* Cd$_4$SnSe$_2$Te$_3$ (space group R3m, #160): PET-OMAD-S (machine-learned potential) enthalpy of formation -0.34 eV per atom
* BeZnO$_2$ (space group I-42d, #122): HSE06 calculated bandgap 4.57 eV
* In$_3$GaPAs$_3$ (space group Cm, #8), biaxially strained by -2% in the (001) plane: BEEF-vdW cell volume per atom 27.1 Å³ per atom
* Mg4ZnS5 (space group R3m), +1.5% uniaxial strain along [11-20]: r2SCAN cell volume per atom 22.1 Å³ per atom